First-principles data

When calcium dioxide (No. 136) is calculated with r2SCAN meta-GGA, the energy of formation is -2.0 eV/atom. As measured, CaO2 (I4/mmm) has a formation enthalpy of -157.5 kcal/mol.
When lead zirconate titanate 50/50 (No. 160) is calculated with r2SCAN meta-GGA, the energy of formation is -2.6 eV/atom.
When Nb5Zr (No. 123) is calculated with r2SCAN meta-GGA, the energy of formation is 0.0 eV/atom.
We ran vdW-DF-cx on yttrium diselenide (No. 129) and found that its energy of formation is -1.7 eV/atom.
When Ba2SrY2Cu2PtO10 (C2/m) is calculated with r2SCAN+U, the energy of formation is -2.5 eV/atom.
When nickel(II) perchlorate (No. 205) is calculated with r2SCAN+U, the energy of formation is -0.2 eV/atom.
When LaO6Rh3 (No. 12) is calculated with r2SCAN meta-GGA, the energy of formation is -1.6 eV/atom.
We ran r2SCAN meta-GGA on LuPtSn (No. 189) and found that its energy of formation is -1.1 eV/atom.
We ran r2SCAN+D4 on silicon monotelluride (No. 36) and found that its energy of formation is 0.0 eV/atom.
We ran r2SCAN meta-GGA on Be15Cu2Mg2 (No. 166) and found that its energy of formation is 0.0 eV/atom.
We ran r2SCAN meta-GGA on Al2Ca3Ge3O12 (No. 5) and found that its energy of formation is -2.7 eV/atom.
When AgCl3Hg3 (No. 123) is calculated with HSEsol, the energy of formation is -0.4 eV/atom.
When KNa3Li(CN2)2(N3) (C2/m) is calculated with r2SCAN meta-GGA, the energy of formation is -0.5 eV/atom.
We ran r2SCAN+rVV10 on orthorhombic germanium(II) sulfide (No. 62) and found that its energy of formation is -0.3 eV/atom. In experiments on it, the formation enthalpy is -69 kJ/mol, or -0.358 eV/atom (298 K).
When Cl12MnV5 (No. 12) is calculated with r2SCAN+U+rVV10, the energy of formation is -1.6 eV/atom.
When In3MgP5Sn (No. 20) is calculated with r2SCAN+rVV10, the energy of formation is -0.4 eV/atom.
We ran HSE06 hybrid DFT on yttrium(III) nitride (No. 194) and found that its energy of formation is -1.7 eV/atom. In experiments on YN (fcc, Fm-3m), the formation enthalpy is -71.5 kcal/mol (298 K).
We ran r2SCAN meta-GGA on Lu2Sc6MgIr9 (R-3) and found that its energy of formation is -1.0 eV/atom.
We ran r2SCAN meta-GGA on Al2As4BeSi (No. 121) and found that its energy of formation is -0.4 eV/atom.
We ran r2SCAN+rVV10 on ZnSb2 (I-42d) and found that its energy of formation is 0.0 eV/atom.
When Mg5V6O10F2 (P4/mmm) is calculated with r2SCAN+U, the energy of formation is -2.6 eV/atom.
When Ni7O10Se (No. 166) is calculated with r2SCAN+U, the energy of formation is -1.1 eV/atom.
We ran optB86b-vdW on boron monosulfide (No. 194) and found that its energy of formation is -0.5 eV/atom.
When Al2N4SiZn (No. 121) is calculated with r2SCAN meta-GGA, the energy of formation is -1.3 eV/atom.